formula  case  functional  remark  result
amorphous In-Ga-Zn oxide (In:Ga:Zn = 10:1:1)  O atom (bonded to 3 In and 1 Ga; 2.92 Å from the defect) at an O vacancy holding one H (charge +1; as H on metal; the missing O was bonded to 4 In; nearest metals In at 2.0 Å, In at 2.3 Å, In at 2.6 Å, In at 2.7 Å and Ga at 3.4 Å)  HSE06 on r2SCAN geometries  such values missed their lab check; a learned potential made the glass; the sign means little, as η is near 1  quadrupole coupling C_Q of ¹⁷O 0.55 MHz
clean ruthenium (0001) surface  ordered monolayer of the sulfonic acid C4H10O3S (R-SO3H → RSO3* + ½ H2, R = butyl), molecular coverage 3.97 nm⁻², 1 per periodic cell  BEEF-vdW on rev-vdW-DF2 geometries  not checked against measurements  reaction energy per molecule (from the uncoated surface and the gas, negative if favourable) -1.58 eV; work function of the uncoated surface 5.23 eV
near-interface oxygen vacancy in a-HfO$_2$/a-InGaZn$_4$O$_7$  0.9 Å into the amorphous InGaZn4O7 from interface 2, total charge 0, reaction: the O vacancy + H2 → 2 H on its cations  RPBE  one path at one site in one model; not checked against measurements  reaction energy (final less initial state) -0.17 eV
bare Cu(111) surface  surface Cu atom (bonded to 9 Cu, and to C of the adsorbate; 0.2 Å above the adsorbate-free surface's top heavy atom; one of 2 alike) beside intact adsorbed MgCp2, areal coverage of 1.14 per square nanometer  RPBE ΔSCF on r2SCAN+rVV10 geometries  its lab check passed, but had no case like this; partly dissociated, with a bond stretched by over 18%; at best metastable, as a reacted form is lower  core-level Cu 2p3/2 binding energy (from the Fermi level, calibrated to one measured line) 932.57 eV; core-level Cu 2p3/2 binding-energy shift (relative to the substrate's own line) -0.24 eV
5-atom Mo cluster on bare Si0.5Ge0.5(100), with buckled dimers (p(2×2))  most favorable adsorption geometry found, cluster unreacted with the surface  r2SCAN+rVV10  this method missed its lab check; may include a change of the surface itself; an atom lies within the surface; rests on an intact structure that is metastable against reacting with the surface  binding energy per atom against isolated adatoms (positive if bound) 0.63 eV; energy per atom relative to the bulk metal 1.51 eV; binding energy per atom against free atoms (positive if bound) 4.48 eV; energy to split into adsorbed clusters of 3 and 2 atoms 0.55 eV
gaseous [InF3]2  -  PBE0-D3(BJ)  -  shortest In-F distance (centre to ligand) 1.913 Å; longest In-F distance (centre to ligand) 2.097 Å; intrinsic atomic orbital charge on the central In 1.70 e; Bader charge on the central In 2.12 e; distance between the two central atoms 3.302 Å
diffusion of the pair of substitutional S and a vacancy on Al sites along the Σ3 (111)[1-10] symmetric tilt grain boundary in CsCl-type IrAl  -  RPBE  not checked against measurements  segregation energy from the same defect in bulk IrAl (negative if bound) 0.09 eV
N,N'-diisopropyl-N'',N''-dimethylguanidine adsorbed on hydroxylated α-Al2O3(0001), with 15.3 bridging OH per nm²  coverage 0.73 per nm², intact  r2SCAN+rVV10  -  deformation energy of the surface 0.06 eV; deformation energy of the adsorbate 0.22 eV; interaction energy of the deformed adsorbate and surface -1.27 eV; nonlocal dispersion term of the adsorption energy -0.66 eV
gaseous GaMe2(CH2tBu)  name: dimethyl(neopentyl)gallium  r2SCAN-D4//ωB97X-D3(BJ)  this method's mean absolute error is over its lab check's limit  vertical ionization energy 8.58 eV
Si dangling bond with two Si and one O back bonds near the Si(001)/HfO$_2$ interface  0.5 Å into the Si from interface 1, the upper (001) face of Si against HfO2, Fermi level at the VBM of Si, against H2 molecules  HISS  one site in one model; not checked against measurements  formation energy from the H-passivated site (charge +1) 0.99 eV; formation energy from the H-passivated site (charge 0) 1.41 eV; formation energy from the H-passivated site (charge -1) 2.77 eV
an isolated pair of neutral La atoms  lowest electronic state found, relative to the separate atoms  scalar-relativistic Hartree-Fock  not checked against measurements  interaction energy (1.4 Å apart) 90.05 eV; interaction energy (1.5 Å apart) 62.61 eV; interaction energy (1.6 Å apart) 43.29 eV; interaction energy (1.8 Å apart) 20.57 eV; interaction energy (2 Å apart) 9.513 eV; interaction energy (2.2 Å apart) 4.152 eV
low-density amorphous InGaZnO$_4$ (5.24 g/cm³)  O atom (bonded to 1 In, 1 Ga and 1 Zn; 2.82 Å from the defect) at an O vacancy holding two H (charge +2; as one H on metal and a hydroxyl; the missing O was bonded to 2 Ga and 1 Zn; nearest metals Ga at 1.8 Å, Zn at 2.0 Å, Ga at 2.7 Å, Zn at 3.1 Å and Zn at 3.6 Å)  r2SCAN meta-GGA  not checked against measurements; a learned potential made the glass; without the cell's charged background, about 0.2 eV higher per unit of positive charge; with the core hole its sign may differ  initial-state O 1s binding-energy shift (relative to its element's mean in the defect-free film) -0.17 eV; initial-state O 1s binding-energy shift (relative to the same atom without the defect) 0.21 eV